When trigonal W<sub>4</sub>S<sub>7</sub>Te (P3m1) (under uniaxial strain of -1.5% in the [11-20] direction) is calculated with GFN1-xTB (tight binding), the hole effective mass m<sub>h</sub>* harmonically averaged over directions is 0.719 m_e, the strain energy per atom is 2.716 meV/atom and the applied uniaxial stress (σ > 0 for tension) is -3.430 GPa.